Hf₃ZrS₂Se₆ [P3m1], S-site P (site 1 of 2), 1 out of 8 by PBEsol (remark: doubtful: it includes the strain energy of another functional's geometry) -> substitution energy 2.4 eV
rock-salt BaO, Ba-site Rb, 1 out of 27 by vdW-DF3-opt1 -> substitution energy 3.4 eV
Y₃AlC₃ [Pmma], Al-site Cd, 1 out of 4 by r²SCAN -> substitution energy 0.6 eV
CaLa2Si2 [P4/mbm], Ge substituting for Si, 1 in 12 by HSE06 -> substitution energy -0.3 eV
Ca₃MgN [Pm3̄m], Mg-site Pb, 1 out of 8 by PBEsol -> substitution energy -1.8 eV
orthorhombic BeSiN2 [Pna21], Pt substituting for Be, 1 in 8 by MACE-MPA-0 (machine-learned potential) -> substitution energy 6.4 eV
Mo2S2SeTe [P-6m2], I substituting for Se, 1 in 6 by HSE06+D3(BJ) (remark: doubtful: it includes the strain energy of another functional's geometry) -> substitution energy 1.8 eV
Ca₂MgPt₄Al₃ [P4̄m2], Mg-site Cd, 1 out of 4 by SevenNet-l3i5 (machine-learned potential) -> substitution energy 0.7 eV
Pt₅SSe₅Te₄ [P3m1], Se-site Bi (site 2 of 5), 1 out of 15 by r2SCAN+D3(BJ) -> substitution energy 0.0 eV
Nb2Cu3Si [P63/mmc], Ta substituting for Nb, 1 in 12 by r²SCAN -> substitution energy 0.1 eV
Ag₆InSb [P4/mmm], Ag-site Au (next to 8 Ag, 2 In and 2 Sb), 1 out of 24 by r²SCAN -> substitution energy -0.2 eV
Ir₄Cu [I4/m], Cu-site Ag, 1 out of 8 by r²SCAN -> substitution energy 1.2 eV
LaAg₄Zn [F4̄3m], Ag-site Au, 1 out of 16 by PBEsol -> substitution energy -0.5 eV
Sr₅Ca₂ [C2/m], Ca-site La, 1 out of 8 by PET-OMat-S (machine-learned potential) -> substitution energy 0.5 eV
SrPtZn [P6̄m2], Zn-site Ni, 1 out of 8 by PET-OMat-S (machine-learned potential) -> substitution energy 0.9 eV
Au₄CuSn₃ [P6̄m2], Cu-site Ni, 1 out of 4 by optPBE-vdW (remark: doubtful: it includes the strain energy of another functional's geometry) -> substitution energy 0.6 eV
rutile SnO₂, Sn-site Be, 1 out of 16 by PET-OMat-S (machine-learned potential) -> substitution energy 3.4 eV
GaAl₇P₃As₅ [Pm], Al-site Zn (site 6 of 7), 1 out of 14 by r²SCAN -> substitution energy 1.5 eV
cubic BaFeO₃ [Pm3̄m], Fe-site Cd, 1 out of 7 by r²SCAN (remark: doubtful) -> substitution energy 1.5 eV
CuBiO₂ [Immm], O-site S, 1 out of 16 by HSE06 (remark: doubtful: it includes the strain energy of another functional's geometry) -> substitution energy 1.9 eV
alpha-Bi, substitutional Ge, 1 out of 32 by LAK (remark: doubtful: it includes the strain energy of another functional's geometry) -> substitution energy 0.8 eV
BaCrS₂ [P4/nmm], Ba-site Y, 1 out of 8 by PET-OMat-S (machine-learned potential) -> substitution energy 0.9 eV
delafossite AgAlO2 [R-3m], Rh substituting for Al, 1 in 13 by PET-MAD-S 1.6+D3(BJ) (machine-learned potential) -> substitution energy 6.1 eV
Ti₉In₃O₂ [P3̄m1], Ti-site Nb (13-fold site), 1 out of 18 by r2SCAN+SOC -> substitution energy 0.2 eV